compound; space group; functional; result; lab value
Mn2SiO4; Fddd; r²SCAN+U; mass density 4.25 g cm⁻³; Mn2SiO4 (orthorhombic, Pnma): density 4.11 g/cm³ (298 K)
Bi4SnTe7; P-3m1; r²SCAN+rVV10; "mass density 7.42 g cm⁻³; decomposition energy ΔE_d (compound minus competing phases) 1 meV/atom; cohesive energy of the solid 2.87 eV/atom"; -
Rb4RaPu3O12; Cm; r²SCAN+rVV10; "mass density 6.55 g cm⁻³; decomposition energy ΔE_d (compound minus competing phases) 50 meV/atom; cohesive energy of the solid 5.12 eV/atom"; -
Li2BeSiO4; I-42m; r2SCAN; "mass density 2.76 g cm⁻³; decomposition energy ΔE_d (compound minus competing phases) 84 meV/atom; cohesive energy of the solid 5.60 eV/atom"; Li2BeSiO4 (liberite, Pc): density 2.688 g/cm³
Sr2CrOsO6; R-3; r²SCAN+rVV10; "mass density 7.26 g cm⁻³; decomposition energy ΔE_d (compound minus competing phases) -91 meV/atom; cohesive energy of the solid 5.83 eV/atom"; -
KSeO3; P321; r2SCAN; "mass density 2.77 g cm⁻³; decomposition energy ΔE_d (compound minus competing phases) 126 meV/atom; cohesive energy of the solid 3.55 eV/atom"; -
Ti4H5; R-3m; r2SCAN; "mass density 4.28 g cm⁻³; cohesive energy of the solid 3.78 eV/atom; DOS(E_F) 0.57 per eV per atom"; -
MgFe2F6; P-1; r²SCAN+U; "mass density 3.95 g cm⁻³; decomposition energy ΔE_d (compound minus competing phases) 15 meV/atom"; -